DFT results

tetragonal CoPdCu (P4/nmm) was studied in r²SCAN, where its d_NN(Co–Co) equals 2.37 Å, its d_NN(Cu–Cu) equals 2.44 Å and its Pd–Cu nearest-neighbor distance equals 2.60 Å.